Simulation summary

Crystal  Space group  Case  Functional  Remark  Result
silica  Ama2  under biaxial strain of -1% in the (100) plane  Vashishta (force field)  -  strain energy per atom 0.577 meV atom⁻¹; direction-averaged in-plane stress σ_ip (positive for tension) -0.634 GPa
KNbO3  Pm-3m  +1% biaxial strain in the (001) plane  DFT-PBE  -  strain energy per atom 3.382 meV atom⁻¹; direction-averaged in-plane stress σ_ip (positive for tension) 4.044 GPa
Ta2NbN3  Imm2  under biaxial strain of +2.4% in the (001) plane  MACE-MPA-0 (machine-learned potential)  -  strain energy per atom 17.76 meV atom⁻¹; direction-averaged in-plane stress σ_ip (positive for tension) 10.06 GPa
ordered GaSe0.5S0.5  P-6m2  [11-20] axis strained by -2.4%, remaining dimensions unchanged  PBE+D3(BJ)  -  strain energy per atom 4.805 meV atom⁻¹; σ_uniaxial (tensile > 0) -2.619 GPa
aluminum nitride  -  under biaxial strain of +0.5% in the (0001) plane  DFT-PBEsol  -  strain energy per atom 0.689 meV atom⁻¹; direction-averaged in-plane stress σ_ip (positive for tension) 2.221 GPa
rutile SnO2  P42/mnm  +1.2% biaxial strain in the (110) plane  DFT-PBE  -  strain energy per atom 4.762 meV atom⁻¹; direction-averaged in-plane stress σ_ip (positive for tension) 5.256 GPa
Zr2N2ClBr  Pmm2  -0.8% biaxial strain in the (001) plane  PBE+D3(BJ)  -  strain energy per atom 1.753 meV atom⁻¹; direction-averaged in-plane stress σ_ip (positive for tension) -1.639 GPa
YFe4Al8  I4/mmm  -0.8% biaxial strain in the (001) plane  PET-OMat-S (machine-learned potential)  -  strain energy per atom 1.799 meV atom⁻¹; direction-averaged in-plane stress σ_ip (positive for tension) -2.492 GPa
antimony selenoiodide  Pnma  uniaxial [100] strain of -0.5%  PET-OMAD-S+D3(BJ) (machine-learned potential)  -  strain energy per atom 0.079 meV atom⁻¹; σ_uniaxial (tensile > 0) -0.184 GPa
NiZn5O6  P3m1  under biaxial strain of -1% in the (0001) plane  rigid-ion Morse (force field)  -  strain energy per atom 1.398 meV atom⁻¹; direction-averaged in-plane stress σ_ip (positive for tension) -1.948 GPa
Pb2SbBr  P3m1  under biaxial strain of +1.5% in the (0001) plane  DFT (r2SCAN)  -  strain energy per atom 1.789 meV atom⁻¹; direction-averaged in-plane stress σ_ip (positive for tension) 0.500 GPa
SnPbO3  Amm2  under biaxial strain of -1.2% in the (001) plane  DFT (LDA)  doubtful  strain energy per atom 3.826 meV atom⁻¹
In4TeSeS2  P3m1  +3% biaxial strain in the (0001) plane  PBE+D3(BJ)  -  strain energy per atom 10.46 meV atom⁻¹; direction-averaged in-plane stress σ_ip (positive for tension) 1.796 GPa
Sn2Ge3SiN8  C2/m  uniaxial [100] strain of -0.8%  DFT-PBEsol  -  strain energy per atom 0.870 meV atom⁻¹; σ_uniaxial (tensile > 0) -3.078 GPa
Pt8GeSi7  Pm  -3% uniaxial strain along [001], other dimensions held  SevenNet-l3i5 (machine-learned potential)  -  strain energy per atom 10.01 meV atom⁻¹; σ_uniaxial (tensile > 0) -7.163 GPa
PdAu  R-3m  +1% equibiaxial strain in (0001), other strain components zero  EAM (force field)  -  strain energy per atom 3.656 meV atom⁻¹; direction-averaged in-plane stress σ_ip (positive for tension) 3.597 GPa
ordered Ta0.5Nb0.5Co2  R-3m  uniaxial [1-100] strain of -3%  PET-OMat-S (machine-learned potential)  -  strain energy per atom 11.54 meV atom⁻¹; σ_uniaxial (tensile > 0) -9.866 GPa
HfTi3O8  Cmmm  +3% biaxial strain in the (100) plane  DFT (r2SCAN)  doubtful  strain energy per atom 33.23 meV atom⁻¹
ordered Ga0.5Al1.5O3  R-3  uniaxial [11-20] strain of +1%  DFT-PBE  -  strain energy per atom 0.910 meV atom⁻¹; σ_uniaxial (tensile > 0) 3.432 GPa
GeSc2Se2Te2  I-4m2  under biaxial strain of +0.8% in the (001) plane  DFT (LDA)  -  strain energy per atom 1.701 meV atom⁻¹; direction-averaged in-plane stress σ_ip (positive for tension) 1.340 GPa
Ag3Cu3Sn2  Pm  +1.6% uniaxial strain along [001], other dimensions held  PET-OMat-S (machine-learned potential)  -  strain energy per atom 1.402 meV atom⁻¹; σ_uniaxial (tensile > 0) 1.601 GPa
Sn2Ge2SeTe3  Cm  uniaxial [001] strain of +0.75%  DFT-PBE  -  strain energy per atom 0.137 meV atom⁻¹; σ_uniaxial (tensile > 0) 0.209 GPa
Y2GeSiO7  C2/m  -3% uniaxial strain along [100]  PET-OMAD-S (machine-learned potential)  -  strain energy per atom 3.984 meV atom⁻¹; σ_uniaxial (tensile > 0) -3.084 GPa
rock-salt magnesium selenide  Fm-3m  under biaxial strain of +1.2% in the (111) plane  PBE+D4  -  strain energy per atom 2.620 meV atom⁻¹; direction-averaged in-plane stress σ_ip (positive for tension) 1.649 GPa